First-principles data

r2SCAN+rVV10 predicts that Cs2 Hf1 Sb2 in Ibam has a net magnetization of 0.00 μB/atom.
HSE06+D3 predicts that Ba1 Bi2 Mg2 in R-3m has a net magnetization of 0.00 μB/atom.
DFT-r2SCAN gives As1 Co1 Sr1 in P213 a net magnetization of 0.00 μB/atom.
DFT-r2SCAN gives As1 Li2 Mn2 Rb1 Si1 in P4/nmm a net magnetization of 0.00 μB/atom.